First-principles data

formula  symmetry  system  method  remark  result
β-Ga2O3  C2/m  Os-on-Ga substitution, charge +2, spin 3/2, on the Ga site with 6 O at a mean 2.00 Å, about Cs symmetry, nucleus: Ga with 6 O at 1.90 to 2.19 Å, 3.14 Å from the atom with the most spin, mean of 2 alike  HSE06  the sign means little, as η is near 1  ⁶⁹Ga quadrupole coupling constant -14.9 MHz; quadrupolar asymmetry parameter η_Q 0.97
a Ga vacancy near the interface of SiO2 on the polar faces of Al0.25Ga0.75N  -  1.2 Å into the Al0.25Ga0.75N from interface 2, the N face, (000-1), of Al0.25Ga0.75N against SiO2, at a site bonded to 4 N, Fermi level at the VBM of Al0.25Ga0.75N, against α-Ga  HSE06  one site in one model; the defect moves or rebonds away from this site; includes a wider rearrangement of the stack; not converged with the cell's size; a hybrid's energy for a metal is a doubtful reference; not checked against measurements  ΔH_f (q = +4) 0.83 eV; ΔH_f (q = +3) 1.07 eV
aqueous H2O + Al(NH2)2(NH3)(NHAl(NH2)2(NH3)) reaction that gives Al(OH)(NH2)2(NH3) + Al(NH2)3(NH3)  -  undissociated molecules at 1 mol/L in pure water, no explicit solvent  LC-ωPBE-D3(BJ)/SMD//B3LYP-D4  checked against only a few measurements  ΔG of reaction (25 °C) -45.2 kJ/mol
Si3N4-on-silicon system with (001) substrate orientation  -  Si atom (bonded to 1 N at 1.82 Å and 2 Si at 2.36 to 2.45 Å; 3.2 Å from the defect's centre; 1.0 Å into the Si from the interface) at an N vacancy with added H (charge 0; 0.3 Å into the amorphous Si3N4 from the interface) in a stack  r²SCAN ΔSCF on HSE06 geometries  atoms' shifts narrowly missed their lab check; one small model of the interface; atoms move off their sites; the frozen core made Si's shifts 12% too large in test molecules  Si 2p core-level shift relative to the mean binding energy inside defect-free Si 0.86 eV
beta-Si3N4  -  interstitial Fe, in its lowest form at each charge  HSE06  the supercell may bias an open shell's anisotropy; not checked against measurements  ΔE_form at ε_vol = -1.5% (hydrostatic), q = +1, E_F at VBM 43 meV; ΔE_form at ε_vol = +1.5% (hydrostatic), q = +1, E_F at VBM -41 meV; change in defect formation energy at -2% biaxial strain in the (001) plane for charge state +1, with the Fermi level at the VBM 87 meV; change in defect formation energy at +2% biaxial strain in the (001) plane for charge state +1, with the Fermi level at the VBM -57 meV; E_form(ε = -1%) − E_form(ε = 0), uniaxial σ ∥ [100], q = +1, E_F = E_V, lowest-energy orientation 14 meV; E_form(ε = +1%) − E_form(ε = 0), uniaxial σ ∥ [100], q = +1, E_F = E_V, lowest-energy orientation -7 meV
interstitially incorporated W in amorphous GeSe  -  charge +1, Fermi level at mid-gap, mean over cells' lowest sites  HSE06 on r²SCAN geometries  not checked against measurements; a learned potential made the glass  solution energy relative to a free W atom -6.44 eV
1T-HfS2  -  Pd-on-Hf substitution  HSE06  a lower state may be missing  spectral width of the emission at T = 300 K (h⁺ capture, initial q = -1) 0.45 eV
Bi_4 on W(110)-(2×1)-O (0.5 ML, threefold hollow sites)  -  unreacted with the surface  PBEsol  the same calculation in r2SCAN+rVV10 missed its lab check; a larger cell may hold a lower, longer shape; the flat form isn't level  E(heaped or upright) − E(flat-lying) 0.86 eV
zinc-blende GaAs  F-43m  Pt-on-Ga substitution, in its lowest form at each charge  HSE06  the spin is unsure  lowest eigenvalue of the elastic dipole tensor in charge state -1, with the Fermi level at the VBM (positive for lattice expansion) -3.0 eV; median eigenvalue of P_ij for q = -1 and E_F = E_v (positive = lattice expansion) -2.4 eV; maximum eigenvalue of the elastic dipole tensor P_ij for q = -1 and E_F = E_VBM (positive = expansive) 4.6 eV
HF2⁻-induced splitting of Ge(SiH3)3-OH (SiGe model cluster) at its Ge–O bond under aqueous conditions  -  3 further explicit waters, etchant at 1 mol/L, associative path  ωB97M-V/SMD//B3LYP-D4  this method missed its lab check; no saddle was found, so a constrained structure stands in for it  relative electronic energy of TS2 (Ge-O scission, separated reactants as zero) -34.0 kJ/mol
monoclinic ZrO2  P2_1/c  Ga–Sc defect pair (Ga_Zr–Sc_Zr), charge -1, spin 1/2, about C1 symmetry, nucleus: O with 3 Zr at 2.05 to 2.20 Å, 2.73 Å from the atom with the most spin  PBEsol on HSE06 geometries  this charge is never the stable one; the sign means little, as η is near 1  e²qQ/h for ¹⁷O 1.09 MHz
orthorhombic (Pca2_1) Hf0.5Zr0.5O2(001) ferroelectric capacitor with Ti-terminated TiN(111) electrodes at zero bias  -  8 cation planes thick, ordered alloy, rock-salt TiN strained to fit the film, abrupt single-domain model, polarization counted from cubic fluorite, with 1/2 H added for each outermost cation at its top interface, polarized away from the top interface  RPBE on r²SCAN+rVV10 geometries  not checked against measurements; the film became distorted at an interface; the reference film became distorted at an interface  change in conduction band offset at the top electrode relative to the stoichiometric interface 0.07 eV
Ir  Fm-3m  step edge parallel to [1-10] between (110) terraces, unreconstructed, one layer high, from the vicinal (3 3 -1) surface with terraces 5.8 Å wide, for the Ir atom with 11 neighbours within 3.25 Å  PBEsol  -  outward displacement from the bulk position normal to the vicinal surface 0.06 Å; average relative bond-length change Δd/d_bulk -0.1 %; centre of the occupied d band (ε_d − E_F) -3.62 eV
gas-phase exchange Si(CH3)3(N(CH3)2) + GeH4 = SiH(CH3)3 + GeH3N(CH3)2  -  -  ωB97M-V//ωB97X-D3(BJ)  not checked against measurements  enthalpy of activation at 298 K (singlet pathway, from separated reactants) 164.9 kJ/mol
Si(111), with one H on each top Si atom  -  ordered monolayer of the alkene C13H27N (Si-H* + R-CH=CH2 → Si-CH2CH2R*, R = 11-aminoundecyl), 5.21 molecules per nm², 2 per cell  r²SCAN+rVV10 on rev-vdW-DF2 geometries  this kind of calculation missed its lab check; such changes were mostly too negative  work function change upon coating (vacuum level shift, no band bending) -1.70 eV
perovskite-type LaLuO3  -  (110) film at +2% biaxial strain, space group Pnma  LDA  not checked against measurements  elastic strain energy relative to the stress-free state 20.4 meV per formula unit; avg. in-plane stress (tensile +, compressive −) 3.0 GPa
(01-12) facet of InF3  -  ligand transfer F* + SiCl4 → Cl* + SiFCl3, which hands Cl to a top In atom (originally bonded to 6 F; already with 1 Cl in place of as many F), 1.17 nm² cell  transition-state theory on r²SCAN+rVV10  this method missed its lab check on barriers; a lower path may exist  log10 of the rate per vacant site in s⁻¹ for barrier crossing from the gas phase, 1 Torr and 150 °C -1.4; log10 of the rate per vacant site in s⁻¹ for barrier crossing from the gas phase, 1 Torr and 250 °C -0.8; log10 of the rate per vacant site in s⁻¹ for barrier crossing from the gas phase, 1 Torr and 350 °C -0.5; log10 of the unimolecular rate constant in s⁻¹ at 150 °C, adsorbed state to transition state 4.5; log10 of the unimolecular rate constant in s⁻¹ at 250 °C, adsorbed state to transition state 6.0; log10 of the unimolecular rate constant in s⁻¹ at 350 °C, adsorbed state to transition state 7.0
Ni2Al3  P-3m1  migration of the Br interstitial, at rest Br takes a site of Ni and pushes that atom out, in the fastest direction, within the (001) plane, under 1 bar of Br2, as if the solution stayed dilute and no compound formed  r²SCAN + harmonic transition-state theory  not checked against measurements; the lowest interstitial has a host atom off its site, which may take a high barrier to reach; one saddle of the network is mostly a move of host atoms, with an assumed prefactor; reaching this path from the most stable site may cost more  log10 permeability in atoms/(m·s) at 100 °C -42.6; log10 permeability in atoms/(m·s) at 400 °C -15.8; log10 permeability in atoms/(m·s) at 800 °C -3.3
fluorinated monoclinic ZrO2(-111), with 18.0 F per nm²  -  reaction Zr(CH3COO)3* + F* → Zr vacancy + ZrF(CH3COO)3(g) at a top Zr atom (originally bonded to 6 F; already out on the surface, 6.4 Å from its lattice site), in a rebuilt form of the surface, 1.33 nm² cell  HSE06-D3(BJ)//r²SCAN+rVV10  not checked against measurements; includes a rearrangement of the surface; the surface has many rebuilt forms, and lower ones may exist; the surface is metastable, as it has a lower form  energy change on desorption of the etch product 4.34 eV
InGaZnO4 (R3m) with Pb on 11.1% of the In sites (1.4×10²¹ cm⁻³)  -  crystal with Ga and Zn in separate layers, periodic array of neutral dopants, at the undoped r2SCAN lattice, no spin-orbit coupling  LAK on r²SCAN geometries  not checked against measurements; its carriers are neither clearly free nor bound  mean energy of the minority-spin Pb s level in the conduction band (above the valence band edge) 2.10 eV; bottom of the minority-spin Pb s level in the conduction band (above the valence band edge) 1.93 eV; top of the minority-spin Pb s level in the conduction band (above the valence band edge) 2.20 eV; filling of the minority-spin Pb s level in the conduction band 0.0 %; share on Pb of the minority-spin Pb s level in the conduction band 34 %
Os2Al3  I4/mmm  isolated [100] wire in vacuum, 1.34 nm in diameter,, 32 atoms per repeat, as Al19Os13  RPBE on rescaled r²SCAN geometries  functionals differ widely on its moments; its moments gain little, and may vanish with more k-points  largest atomic moment, m_max 0.00 μ_B
single free-standing layer of hexagonal BN  -  recoil ejection of N from the surface, kick along the outward normal to the N atom, which has 3 N-B bonds to the surface and is outermost, 4.06 nm² cell at 0 K, one trajectory after a recoil of 20.66 eV  r²SCAN molecular dynamics  -  F_restoring on N at t = 3.23 fs 5.54 eV/Å; F_restoring on N at t = 6.7 fs 9.83 eV/Å; F_restoring on N at t = 10.05 fs 9.64 eV/Å; F_restoring on N at t = 15.08 fs 6.75 eV/Å; F_restoring on N at t = 21.88 fs 4.78 eV/Å; F_restoring on N at t = 29.51 fs 1.20 eV/Å
hydroxylated (101) face of α-cristobalite SiO2 with 4.9 OH nm⁻² present as single silanols  -  band of the bend of OH bonded to Hf and Si (one mode per cell) at the reacting site after the step O-HfCl3* + MeOH → O-HfCl2(OMe)* + HCl (earlier: HfCl4 binds at O-H and loses Cl as HCl), 1.6 nm² cell  r²SCAN+rVV10  not checked against measurements; the product may have lower forms  absolute IR intensity A per cell (E-field perpendicular to the surface) 250 km/mol
amorphous 1:3:6 indium-gallium-zinc oxide  -  O atom (bonded to 1 In and 2 Zn; 2.74 Å from the defect) at an O vacancy (charge +2; the missing O was bonded to 4 Zn; nearest metals Zn at 2.1 Å, Zn at 2.6 Å, Zn at 2.8 Å, Zn at 2.9 Å and Ga at 3.5 Å)  HSE06 on r²SCAN geometries  such values missed their lab check; a learned potential made the glass  C_Q (e²qQ/h) of ¹⁷O 4.60 MHz